First-principles data

compound  space group  case  method  remark  result
zinc-blende SiGe  -  Fe interstitial, ordered-alloy cell, N↑ − N↓ equivalent to 3 μB with defect charge +1 and 2 μB with defect charge 0  HISS  from an extrapolated curve; such barriers missed their lab check, and real ones can be far lower  classical activation energy for hole capture at charge 0, from the CC diagram 1.75 eV
diamond cubic Si  Fd$\bar{3}$m  pair made of a vacancy and a substitutional Zn impurity, total spin moment of 1 μB in the -1 charge state and 2 μB in the -2 charge state, with a metastable structure in the -2 charge state  DFT-HSE06  it has rearranged away from the named sites; the spin is unsure; such barriers missed their lab check, and real ones can be far lower  E$_{b}$,n (classical, CC diagram, q = -1 before capture) 0.10 eV; electron capture barrier from Marcus theory (initial charge state -1) 0.12 eV
sapphire (Al$_{2}$O$_{3}$)  -  Sb substituting for Al, spin magnetic moments of 1 and 0 μB in charge states -1 and -2, respectively  DFT-r2SCAN  such barriers missed their lab check, and real ones can be far lower  E$_{b}$,n (classical, CC diagram, q = -1 before capture) 0.07 eV; electron capture barrier from Marcus theory (initial charge state -1) 0.06 eV
orthorhombic HfO$_{2}$  Pca2$_{1}$  Ta substituting for Hf, spin magnetic moments of 2 and 1 μB in charge states -1 and -2, respectively  DFT-r2SCAN  one charge is never the lowest (negative U); from an extrapolated curve; such barriers missed their lab check, and real ones can be far lower  E$_{b}$,n (classical, CC diagram, q = -1 before capture) 0.53 eV; electron capture barrier from Marcus theory (initial charge state -1) 0.27 eV; Marcus barrier for hole capture in charge state -2 1.12 eV